DFT results

1. B4PAsSb2 (Amm2, No. 38): TASK hole mass (harmonic mean over directions) 0.190 m_e